At the HSE06 level, a platinum-on-gallium substitution in gallium nitride (charge -1, spin 1, about C3v symmetry, nucleus: Ga with 4 N at 1.90 to 1.96 Å, 3.03 Å from the atom with the most spin, mean of 3 alike) (remark: the isotropic part lacks core polarization) shows an isotropic ⁶⁹Ga hyperfine coupling a of 19.4 MHz and an axial ⁶⁹Ga hyperfine coupling b (A∥ = a + 2b) of 1.85 MHz.